Computed values

[optB88-vdW] monoclinic TaTiSi3C5 (Cm, No. 8) (remark: doubtful: it includes the strain energy of another functional's geometry): energy of mixing from Ti2Si3C5 and Ta2Si3C5 in the Cm structure = -12.25 meV/atom